Calculated properties

compound, case, method, remark, result
otherwise H-terminated Si(001)-(2×1) with rebonded SB steps, "reaction Ge2H6(g) → GeH3* + GeH3* (dissociative adsorption) at the two atoms of the upper terrace's last dimer (bare Si and bare Si), 4.73 nm² supercell", transition-state theory on rev-vdW-DF2//r2SCAN+rVV10, r2SCAN+rVV10 missed its lab check on barriers, "log k (base 10, s⁻¹) referenced to the adsorbed state, T = 800 °C 10.5; log k (base 10, s⁻¹) referenced to the adsorbed state, T = 1000 °C 10.8"
"otherwise clean Si(001)-2×1, with its top three layers of Ge", "reaction Cl* + H* → HCl(g) (recombinative desorption) at neighbouring atoms of two dimers in one row (Ge-Cl and Ge-H), 2.36 nm² supercell", transition-state theory on r2SCAN+rVV10, "this method missed its lab check on barriers; a state with two lone dangling bonds may have a lower, spin-polarized form; the products lie above the transition state", log10 of the rate constant in s⁻¹ at 400 °C 3.6; log10 of the rate constant in s⁻¹ at 600 °C 5.7; log10 of the rate constant in s⁻¹ at 800 °C 7.1; log10 of the rate constant in s⁻¹ at 1000 °C 8.0
α-cristobalite SiO₂(101) surface with a single-silanol density of 4.9 nm⁻², "reaction O-AlEt2* + NH3 → O-AlEt(NH2)* + C2H6 (co-reactant's ligand exchange; following O-H* + AlEt3 → O-AlEt2* + C2H6; the grafted Al is bonded to one O and one OH of the surface), 1.63 nm² supercell", transition-state theory on HSE06-D3(BJ)//r2SCAN+rVV10, r2SCAN+rVV10 missed its lab check on barriers, "log k (base 10, s⁻¹) referenced to the adsorbed state, T = 400 °C 6.8"